Calculated properties

CuBSeS [Cc] by the Bethe-Salpeter equation for an X-ray absorption spectrum (on r2SCAN's bands) => cross-section at the first peak of the S K edge by the Bethe-Salpeter equation 0.26 Mb
Cu2MgSiSe2S2 [C2] by the Bethe-Salpeter equation for an X-ray absorption spectrum (on r2SCAN's bands) => cross-section at the first peak of the S K edge by the Bethe-Salpeter equation 0.21 Mb
Ba2HfS4 [I4/mmm] by the Bethe-Salpeter equation for an X-ray absorption spectrum (on r2SCAN's bands) (remark: at one of S's 2 sites) => cross-section at the first peak of the S K edge by the Bethe-Salpeter equation 0.12 Mb
Sr2Cu2ZnO2S2 [I4/mmm] by the Bethe-Salpeter equation for an X-ray absorption spectrum (on r2SCAN's bands) => cross-section at the first peak of the S K edge by the Bethe-Salpeter equation 0.26 Mb
K2Cu2ThS4 [C2/m] by the Bethe-Salpeter equation for an X-ray absorption spectrum (on r2SCAN's bands) (remark: at one of S's 2 sites) => cross-section at the first peak of the S K edge by the Bethe-Salpeter equation 0.17 Mb
Zn3BeS4 [R3m] by the Bethe-Salpeter equation for an X-ray absorption spectrum (on r2SCAN's bands) (remark: at one of S's 4 sites) => cross-section at the first peak of the S K edge by the Bethe-Salpeter equation 0.30 Mb
Ag2CdSnSeS3 [Cm] by the Bethe-Salpeter equation for an X-ray absorption spectrum (on r2SCAN's bands) => cross-section at the first peak of the S K edge by the Bethe-Salpeter equation 0.15 Mb
Au2GaBS4 [I-4] by the Bethe-Salpeter equation for an X-ray absorption spectrum (on r2SCAN's bands) => cross-section at the first peak of the S K edge by the Bethe-Salpeter equation 0.28 Mb
BaAgSF [P4/nmm] by the Bethe-Salpeter equation for an X-ray absorption spectrum (on r2SCAN's bands) => cross-section at the first peak of the S K edge by the Bethe-Salpeter equation 0.17 Mb
Cu2InAlS4 [I-4] by the Bethe-Salpeter equation for an X-ray absorption spectrum (on r2SCAN's bands) => cross-section at the first peak of the S K edge by the Bethe-Salpeter equation 0.15 Mb
olivine-type MgAl2S4, element: S, site: S2 by the Bethe-Salpeter equation for an X-ray absorption spectrum (on r2SCAN's bands) (remark: at one of S's 3 sites) => cross-section at the first peak of the S K edge by the Bethe-Salpeter equation 0.22 Mb
AlPSe2S2 [C2] by the Bethe-Salpeter equation for an X-ray absorption spectrum (on r2SCAN's bands) => cross-section at the first peak of the S K edge by the Bethe-Salpeter equation 0.27 Mb
CsPrS2 [P6_3/mmc] by the Bethe-Salpeter equation for an X-ray absorption spectrum (on r2SCAN's bands) => cross-section at the first peak of the S K edge by the Bethe-Salpeter equation 0.17 Mb
Ga2TeS2 [I4_1md] by the Bethe-Salpeter equation for an X-ray absorption spectrum (on r2SCAN's bands) => cross-section at the first peak of the S K edge by the Bethe-Salpeter equation 0.39 Mb
Sb2TeS2 [R3m] by the Bethe-Salpeter equation for an X-ray absorption spectrum (on r2SCAN's bands) (remark: at one of S's 2 sites) => cross-section at the first peak of the S K edge by the Bethe-Salpeter equation 0.47 Mb
Tl2P2S6 [Immm] by the Bethe-Salpeter equation for an X-ray absorption spectrum (on r2SCAN's bands) => cross-section at the first peak of the S K edge by the Bethe-Salpeter equation 0.28 Mb